Computed values

Within DD-PBE0 on HSE06 geometries, vanadium (V, which isn't a vacancy) on Si's site in 3C-SiC (space group F-43m) (3C polytype, charge 0, spin 1/2, about D2d symmetry, nucleus: Si with 4 C at 1.89 Å, 4.36 Å from the atom with the most spin, mean of 4 alike) is found to have a Voronoi spin population of the atom of 0.000 electrons.

the reaction NiCp(NO)* → Ni(cyclo[CCHCHCHCH])(NO)* + H* on Ni-terminated δ-Ni2Si(100) (axes b < a < c) precovered with 13.4 Si per nm² (1.05 nm² cell) was studied in RPBE//rev-vdW-DF2 (remark: the surface itself rearranges; it binds differently on the clean surface), where its coverage-induced shift of the transition-state energy from its clean-surface value, both relative to the gas phase equals 0.78 eV.

Within r2SCAN+rVV10, the band of the rock of CH3 bonded to Si (mixed with the antisymmetric Si-C stretch of CH3 bonded to Si; the 3rd highest in wavenumber of 3 such; one mode per cell) at the reacting site after the step O-H* + SiMe3(OMe) → O-SiMe2(OMe)* + CH4 on amorphous SiO2 with 4.1 OH/nm² (supercell cross-section 1.5 nm²) (remark: one small patch, and a learned potential made the glass; the product may have lower forms) is found to have a band composition (share of the assigned motion) of 64 %.

The 13 O atoms (those within 4 Å of the defect) at an O vacancy (charge +2; the missing O was bonded to 2 In and 2 Ga; nearest metals Ga at 2.3 Å, In at 2.4 Å, Ga at 2.4 Å, In at 2.4 Å and Ga at 3.3 Å) in a-InGaO (In:Ga = 1:2) was studied in DFT (r2SCAN) (remark: not checked against measurements; a learned potential made the glass; without the cell's charged background, about 0.2 eV higher per unit of positive charge), where its mean O 1s binding energy shift in the initial-state approximation, relative to the same atoms without the defect equals 0.23 eV.

Within ωB97X-D3(BJ), the gas-phase abstraction Pt(MeCp)(CH3)3 + F → Pt(cyclo[C(CH2)CHCHCHCH])(CH3)3 + HF is found to have a reacting C-H bond length in reactant 1 of 1.10 Å, a MBO(C–H) for the reacting bond in the first reactant of 0.95, a q_Hirshfeld(Pt) in the first reactant of 0.49 e and a first-reactant Hirshfeld net charge on the reacting C of -0.11 e.

a single titanium adatom on a bare InAs(110) surface was studied in r2SCAN+rVV10 (remark: functionals disagree on its spin), where its shortest adatom–As bond length at the saddle point of the hop with the lowest activation energy equals 2.43 Å, its perpendicular height at the transition state for the most favourable hop, referenced to the clean surface's highest atom equals 1.85 Å, its q_Bader at the saddle point of the easiest hop equals 0.81 e and its abs(m_s) of the adatom from Hirshfeld partitioning, saddle point of the lowest-barrier hop equals 2.21 μB.

Within DFT (PBEsol), volume diffusion of Cu in fcc Ir (remark: the same calculation in r2SCAN missed its lab check) is found to have an energy barrier for migration of the pair formed by Cu on an Ir site and an Ir vacancy of 2.46 eV.

Within rev-vdW-DF2//r2SCAN+rVV10, the reaction C(CH3)3* → H* + CH2C(CH3)2(g) (β-hydride elimination; the group's β H atom goes to the Ga atom that bore the alkyl) at two bonded surface atoms (Ga-C(CH3)3 and bare As) on otherwise clean (110)-oriented GaAs surface (periodic surface cell, 1.35 nm²) (remark: not checked against measurements; a higher saddle may lie on the way; a lower path may exist; the saddle covers only a later part of the step; the surface rearranged as it relaxed) is found to have an activation energy barrier (E_a) of 1.02 eV.

Within PBEsol on HSE06 geometries, Sr on Hf's site next to Ta on Hf's site in monoclinic HfO2 (space group P21/c) (charge 0, spin 1/2, about C1 symmetry, nucleus: Sr with 7 O at 2.32 to 2.47 Å, part of the defect, 2.37 Å from the atom with the most spin) (remark: the isotropic part lacks core polarization) is found to have an isotropic hyperfine interaction constant A_iso for ⁸⁷Sr of -13.3 MHz and a ⁸⁷Sr anisotropic hyperfine coupling b (A∥ = a + 2b) of -5.84 MHz.

Within transition-state theory with Eckart tunneling on ωB97M-V//ωB97X-D3(BJ), the gas-phase oxidative addition of SiHCl3 to Pt(CH3)2 to form PtH(SiCl3)(CH3)2 (remark: this method missed its lab check on rates; in ωB97M-V at 300 °C it's limited by collisions, so only an upper bound; overstated, as the saddle lies below the reactants; may be far slower at low pressure) is found to have a common logarithm of the limiting high-pressure reaction probability per collision at 100 °C of 0.0, a common logarithm of the limiting high-pressure reaction probability per collision at 200 °C of 0.0, a common logarithm of the limiting high-pressure reaction probability per collision at 300 °C of 0.0 and a common logarithm of the limiting high-pressure reaction probability per collision at 400 °C of 0.0.

Within DFT (PBEsol), randomly placed Al atoms on Zr sites in hexagonal Al3 Zr4 (space group P6/mmm) (6.2 defects per 100 lattice sites, i.e. 11% of the Zr sublattice) is found to have a shortest Al–Al distance of 2.61 Å, a minimum Al–Zr nearest-neighbor distance of 2.59 Å and a shortest Zr–Zr distance of 2.52 Å.

An O atom (bonded to 1 Ga and 3 Zn; 3.32 Å from the defect) at an O vacancy holding one H (charge -1; as H on metal; the missing O was bonded to 2 Ga and 1 Zn; nearest metals Zn at 1.7 Å, Ga at 1.9 Å, Zn at 2.5 Å, Zn at 3.0 Å and Ga at 3.1 Å) in a-GaZnO (Ga:Zn = 1:1) was studied in DFT (r2SCAN) (remark: not checked against measurements; a learned potential made the glass; metals trap two of the electrons; includes a lasting rearrangement of the glass; without the cell's charged background, about 0.2 eV higher per unit of positive charge; with the core hole its sign may differ), where its initial-state contribution to the O 1s binding energy shift from the average over O atoms in the defect-free film equals 0.27 eV and its initial-state ΔBE(O 1s) vs. the same atom without the defect equals 0.19 eV.

A tantalum substitutional on aluminum (TaAl) in sapphire (Al2O3) (charge -1, spin 3/2, about C3 symmetry, nucleus: O with 4 Al at 1.85 to 2.00 Å, 3.23 Å from the atom with the most spin, mean of 3 alike) was studied in hybrid DFT (HSE06), where its ¹⁷O A-tensor eigenvalue of smallest magnitude equals -1.34 MHz, its principal component of A(¹⁷O) with the second-largest magnitude equals -1.44 MHz, its largest-magnitude principal value of the ¹⁷O hyperfine tensor equals -2.93 MHz and its A_iso^core(¹⁷O) equals 0.19 MHz.

An ordered monolayer of the phosphonic acid C18H39O3P (R-PO(OH)2 → RPO3H* + ½ H2, R = octadecyl) on bare Ti(0001) (3.37 molecules per nm², 1 per cell) was studied in BEEF-vdW on rev-vdW-DF2 geometries (remark: not checked against measurements; r2SCAN+rVV10's magnetism here may be an artefact), where its bare-surface work function Φ_0 equals 4.53 eV.

Within DFT (r2SCAN), substitutional iridium (IrSi) in c-Si (total magnetic moment 0 μB for q = +1 and 1 μB for q = 0) (remark: the carrier changes its orbital on the way; from an extrapolated curve; such barriers missed their lab check, and real ones can be far lower) is found to have a classical hole capture barrier at charge 0 from the configuration coordinate diagram of 0.30 eV.

a single C atom on free-standing monolayer 1H-WSe2 with two Se vacancies, one per face, as close together as possible was studied in r2SCAN+rVV10 (remark: r2SCAN+rVV10 missed the one such barrier measured; bonds of the sheet break open), where its transition-state energy for permeation relative to the free atom equals -7.94 eV.

Within DLPNO-CCSD(T)/CBS//B3LYP-D4 plus ωB97M-V/SMD solvation, the aqueous cleavage of the Si-O bond of Si(NH2)(OH)2-OSiH3 (a cluster model of silicon oxynitride) by HO2⁻ (keeping its O-O bond) (with 3 extra explicit water molecules and 1 M etchant, via an associative route) (remark: this method missed its lab check) is found to have an activation free energy at 25 °C (largest rise from the reactants or any earlier minimum) of 47.9 kJ/mol and a log10 of the Eyring rate constant per bond (s⁻¹) at 25 °C and 1 M etchant of 4.4.

Within BEEF-vdW on rescaled rev-vdW-DF2 geometries, magnesium incorporated at one Al lattice site 2.9 Å beneath the NiAl(100) surface (Al-terminated) (remark: the same calculation in rev-vdW-DF2 missed its lab check on pure metals; the clean slab may be magnetic) is found to have a substitution energy of Mg for Al relative to bulk Mg and bulk Al of 0.70 eV.

Within optB88-vdW//rev-vdW-DF2, the reaction SiH2I2* → SiHI2* + H* on Si-terminated TaSi2(10-12) precovered with 3.9 N(CH3)2 per nm² (1.53 nm² cell) (remark: not checked against measurements; an adsorbed state may be short-lived; it may split as it lands; the surface itself rearranges; the layer rearranges into a higher form than its reference, and a lower one may exist) is found to have a reaction energy relative to isolated adsorbed species, without coadsorbate interactions of -0.05 eV.

Within r2SCAN ΔSCF, the titanium-carbon pair (TiZr–CO) in monoclinic ZrO2 (charge +2, on the O site with 3 Zr at 2.05 to 2.16 Å, atom: O with 1 C at 1.49 Å, 2 Zr at 2.21 to 2.22 Å and 1 Ti at 2.34 Å, 1.5 Å from the defect) (remark: such values missed their lab check) is found to have an O 1s core-level shift relative to the same site in the perfect crystal of 1.74 eV, an O 1s core-level shift with respect to the site-averaged pristine bulk value of 1.52 eV, an O 1s initial-state CLS vs. the equivalent site in defect-free bulk of 1.77 eV and a core-hole screening component of the oxygen 1s XPS chemical shift vs. the same crystallographic site in the defect-free crystal of -0.03 eV.

Within harmonic transition-state theory on RPBE//rev-vdW-DF2, conversion of adsorbed Mo((CH3)3CN)2(N(CH3)2)2 into Mo((CH3)3CN)2(CH3NCH2)(N(CH3)2) and an H atom, both adsorbed, on molybdenum (110) precovered by 24.0 B atoms per square nanometre (cell cross-section 1.75 nm^2) (remark: the search may have missed a lower arrangement of the layer) is found to have a base-10 logarithm of the forward reaction rate constant in s⁻¹ at 200 °C of 6.5, a base-10 logarithm of the forward reaction rate constant in s⁻¹ at 300 °C of 7.8, a base-10 logarithm of the forward reaction rate constant in s⁻¹ at 400 °C of 8.8 and a log10 of the reaction probability per gas-surface collision at 300 °C of -13.9.

F diffusion along the coincidence interface of Rh(111) with N-terminated wurtzite AlN(000-1) (matched at 4:3 surface cells, rotated by 30°, AlN strained by -0.1% and -0.1%) was studied in RPBE (remark: the same calculation in r2SCAN missed its lab check; an idealized interface), where its Q ∥ [-101] (incl. any defect formation) equals 1.47 eV, its Q ∥ [1-21] (incl. any defect formation) equals 1.47 eV, its activation energy in the easiest direction minus the bulk value equals -0.85 eV and its activation energy in the easiest direction minus the bulk value, plus the segregation energy equals -2.88 eV.

Within RPBE at r2SCAN's lattice, the vacancy-aluminum pair (VO–AlSi) in hafnon (HfSiO4) (charge +1, Cs symmetry, local vibrational mode: the 2nd highest of 2, mostly of atoms other than the defect's Al, in a phonon gap) (remark: its lab check passed, but had no case like this) is found to have a harmonic frequency ω of 848 1/cm.

Within RPBE on rescaled rev-vdW-DF2 geometries, a single Sc-for-Ni substitution in the top atomic plane of a ferromagnetic Ni(111) slab (remark: the same calculation in rev-vdW-DF2 missed its lab check on pure metals) is found to have a Sc-for-Ni substitutional energy E_subst (reference states: pure solid Sc, pure ferromagnetic solid Ni) of -1.60 eV and an energy of the impurity at this site relative to the same kind of site 4.0 Å deep (negative means more stable here) of -0.75 eV.

Within DFT (PBEsol), polar orthorhombic (Pca21) Hf0.5Zr0.5O2 with Ga on 12.5% of the cation sites and compensating vacancies on 3.12% of the O sites ((111) film at 0% biaxial strain, one quasi-random Hf14Zr14Ga4O62 cell, uniform polarization reversal with oxygen crossing the cation planes, through Pbcm) (remark: the same calculation in r2SCAN+rVV10 missed its lab check; includes an atom's hop to another site; real films switch at far lower fields) is found to have an intrinsic coercive field from the maximum slope of the switching path, forward of 15.4 MV/cm and an intrinsic switching field from the maximum slope of the energy path, backward of 12.9 MV/cm.

Within HSE06 at r2SCAN's lattice, a boron substitutional on beryllium (BBe) in wurtzite BeO (space group P6_3mc) (charge -1, Cs symmetry, atom: the defect's B, with 3 O and 2 Be as neighbours) is found to have an ω_E (stiffest axis, all other atoms clamped) of 891 1/cm.

Within PBEsol on r2SCAN geometries, an excess Ge atom in non-crystalline Ru50Ti50 (optimized from starting points in the largest free-volume pockets, avg. over sites) (remark: not checked against measurements; a learned potential made the glass) is found to have an incorporation energy with respect to bulk Ge of -0.77 eV and a dissolution energy at the saddle point of the lowest-barrier hop, relative to bulk Ge of 0.34 eV.

The reaction O-H* + ZnEt2 → O-ZnEt* + C2H6 (first ligand exchange) on TiN(111) surface with every next-layer N site taken by O and H bound to one O in three (periodic surface cell, 0.93 nm²) was studied in transition-state theory on rev-vdW-DF2//r2SCAN+rVV10 (remark: r2SCAN+rVV10 missed its lab check on barriers), where its common logarithm of the rate constant in s⁻¹ for the adsorbed reactant to cross the barrier at 100 °C equals 11.8, its common logarithm of the rate constant in s⁻¹ for the adsorbed reactant to cross the barrier at 200 °C equals 12.0, its common logarithm of the rate constant in s⁻¹ for the adsorbed reactant to cross the barrier at 300 °C equals 12.1 and its common logarithm of the rate constant in s⁻¹ for the adsorbed reactant to cross the barrier at 400 °C equals 12.1.

Within hybrid DFT (HSE06), the manganese-aluminum pair (MnGa–AlGa) in hexagonal GaN (charge +1, spin 3/2, about C1 symmetry, nucleus: Al with 4 N at 1.88 to 1.90 Å, part of the defect, 3.21 Å from the atom with the most spin) (remark: the isotropic part lacks core polarization) is found to have a smallest-magnitude principal component of A(²⁷Al) of 5.18 MHz, an intermediate-magnitude principal value of the ²⁷Al hyperfine tensor of 5.79 MHz and a largest-magnitude principal component of A(²⁷Al) of 7.78 MHz.

Within HISS, Cr on La's site in hexagonal La2O3 (space group P-3m1) (net spin 5 μB at charge -2 and 4 μB at charge -3) (remark: one charge is never the lowest (negative U); the spin is unsure; it has rearranged away from the named sites; from an extrapolated curve; such values missed their lab check) is found to have a ΔE_rel at q = -3, initial geometry q = -2 of 1.00 eV and a S_HR in charge state -3, from the geometry of charge state -2 of 51.

gaseous ZrCl3(acac) (name: (acetylacetonato)trichlorozirconium) was studied in G0W0@ωB97X-D3(BJ)//ωB97X-D3(BJ) (remark: not checked against measurements), where its E_B of occupied level 19 (numbered from the HOMO, degenerate levels grouped) equals 16.2 eV, its E_B of occupied level 20 (numbered from the HOMO, degenerate levels grouped) equals 17.3 eV, its E_B of occupied level 21 (numbered from the HOMO, degenerate levels grouped) equals 17.7 eV, its E_B of occupied level 22 (numbered from the HOMO, degenerate levels grouped) equals 18.8 eV, its E_B of occupied level 23 (numbered from the HOMO, degenerate levels grouped) equals 20.3 eV and its E_B of occupied level 24 (numbered from the HOMO, degenerate levels grouped) equals 23.6 eV.

Within optB88-vdW on rev-vdW-DF2 geometries, an ordered monolayer of the alcohol C10H5F17O (R-OH → RO* + H*, R = 1H,1H,2H,2H-perfluorodecyl, H* on a surface anion) on bare (100)-oriented MgO surface (remark: this kind of calculation missed its lab check; at one density or more, protons moved, so the layer isn't quite the equation's product) is found to have a grafting density giving the lowest per-molecule energy (of 2.84, 3.25 and 3.79) of 3.25 molecules/nm².